First-principles data

When a Mo_{V}^{×} center (site 1 of 2) in orthorhombic V2TiMoS8 (space group Pmm2) (24 atoms per supercell, pure elements as reference) is calculated with r2SCAN+D3(BJ), the formation energy E_f is 0.5 eV. We ran SevenNet-0 (machine-learned potential) on Nb2WMo (space group Fm-3m) and found that its G_VRH is 37.30 GPa, its isotropic Young's modulus in the Voigt–Reuss–Hill (VRH) scheme is 106.3 GPa, its C11 is 292.4 GPa, its C12 is 208.1 GPa, its C44 is 34.37 GPa and its Hill-averaged Poisson ratio is 0.425. When a cubic TiIrCuAl(110) slab (space group F-43m) (4.3 Å slab) is calculated with HISS+SOC, the workfunction is 4.4 eV. When a hexagonal HfZrB4(11-20) slab (space group P6/mmm) (4.7 Å slab) is calculated with DFT-HSE06, the calculated band gap Eg is 0.0 eV. When the (100) surface of Hf2PdGe2 (space group P4/mbm) (6.5 Å film) is calculated with DFT (LDA), the workfunction is 4.0 eV. We ran DFT-HSE06 on a V_{C}^{×} center in rhombohedral CdNiC2O6 (space group R-3) (40-site supercell) and found that its calculated energy gap between occupied and unoccupied states is 0.116 eV, its total spin moment per cell is 10 Bohr magnetons and its maximum local spin moment is 1.772 Bohr magnetons. We ran DFT-HSE06 on Sc2NiIn2Sn4 (space group Cmmm) and found that its calculated band gap Eg is 0.0 eV. We ran DFT-r2SCAN on rhombohedral PdCu (space group R-3m) and found that its a is 2.703 Å, its length of lattice vector c is 12.67 Å, its ρ is 10.56 g/cm3, its ⟨dNN⟩ is 2.626 Å and its smallest interatomic separation is 2.626 Å. We ran r2SCAN+rVV10 on an Au_{Cu} center in NiAs-type SnCu (1-in-16 replacement) and found that its N(E) within ~0.4 eV of EF is 0.284 states/eV per atom. We ran DFT-PBEsol on monoclinic PbSnSSe (space group P21/m) and found that its calculated energy gap between occupied and unoccupied states is 0.021 eV. We ran DFT-r2SCAN on a (100) film of RuRh4Pt4 (about 8 Å thick (on the ordered crystal's own axes), with Ni for the outermost Pt) and found that its workfunction is 4.4 eV. We ran BLYP on Pd3Se (space group Cmcm) and found that its N(E) within ~0.2 eV of EF is 0.385 states/eV per atom.